{"compound": "Ru substituting for Al at the Σ3 (112)[1-10] symmetric tilt grain boundary in CsCl-type RuAl", "system": "1.15 at/nm² of solute", "method": "r²SCAN", "nearest-neighbor Ru-Ru distance (shortest) [Å]": 2.48, "minimum Ru-Al distance [Å]": 2.99, "net Bader charge of the Ru solute atom [e]": -0.05, "extra boundary-normal displacement of the grains compared with the clean boundary (positive = expansion) [Å]": 0.02}
{"compound": "electron-induced breakup of a free Bi(OH) molecule into atomic bismuth, the OH⁺ cation and 2 outgoing electrons", "method": "CCSD(T)//ωB97X-D3(BJ)", "remark": "not checked against measurements", "thermodynamic energy threshold E_thr at 0 K [eV]": 15.60}
{"compound": "gas-phase dissociation Mo(EtCp)2H2 → Mo(EtCp)H2 + EtCp", "method": "r2SCAN-D4//ωB97X-D3(BJ)", "remark": "not checked against measurements", "bond strength (BDE, 0 K) [eV]": 4.72}
{"compound": "thermal atomic layer deposition of Ru on Ru(0001) from Ru(dmbd)(CO)3 and (CH3)2NNH2, with the metal precursor dosed first", "system": "doses: 10 Pa for 2 s then 100 Pa for 10 s, with 5 s purges, dmbd: 2,3-dimethylbutadiene", "method": "a mean-field microkinetic model on RPBE//rev-vdW-DF2 (worse than guessing on published processes)", "remark": "this model missed its lab check; the model has no sink for the precursor's carbon, so any that stays limits growth; no growth of Ru, with solid C favoured; that may be false, as this functional puts deposition too far uphill", "net number of Ru atoms deposited per unit area per cycle at 100 °C [atoms/nm²]": 0.00, "net number of Ru atoms deposited per unit area per cycle at 200 °C [atoms/nm²]": 0.00, "net number of Ru atoms deposited per unit area per cycle at 300 °C [atoms/nm²]": 0.00}